Calculated properties

Calculations on InLaSe (#129) with r²SCAN+rVV10 yield a volume of 28.6 Å³/atom. With r²SCAN+rVV10, we obtain for chalcopyrite copper aluminium disulphide a shear modulus of 38 GPa and a Young's modulus of 100 GPa. Calculations on the (21-31) face of XeF8Te (#148) with r²SCAN+rVV10 yield a surface energy of 0.07 J/m2. Calculations on Bi4Sn2Pt3Rh3 (#12) with r²SCAN+rVV10 yield a density of 13.05 g/cm³, an energy above competing phases of 14 meV/atom, a cohesive energy of 4.75 eV/atom and a states at Fermi level of 0.45 per eV per atom. With r²SCAN+rVV10, we obtain for K19BaOC8N16F3 (#8) a shear modulus of 14 GPa and a Young's modulus of 38 GPa. With r2SCAN, we obtain for Ga2Ni5C (#35) (remark: the magnetic order is undecided) a magnetic moment of 0.01 μB/atom. Calculations on InTa2C (#194) with r2SCAN yield a shear modulus of 97 GPa and a Young's modulus of 247 GPa. Calculations on Ga2Rh3Na (#164) with r2SCAN yield a bulk modulus of 157 GPa. With HSE06, we obtain for BaSrMgMoO6 (F-43m) a computed band gap of 3.43 eV. With r2SCAN, we obtain for K2NiF4-type distrontium stannate (#139) a volume of 14.8 Å³/atom. Calculations on ordered In0.75Ga0.25N (#186) with r2SCAN yield a magnetic moment of 0.00 μB/atom. Calculations on Mn15NaSe15At (#5) with HSE06 yield a largest atomic moment of 4.40 μB, a magnetisation of 0.00 T and a lead of parallel spins over the best other order of -84 meV per magnetic atom.